We ran SOGGA on the GaInPSb (1 0 0) surface (Pmm2) (10.5 Å thick film) (remark: doubtful: it includes the strain energy of another functional's geometry) and found that its surface formation energy is 0.45 J/m2.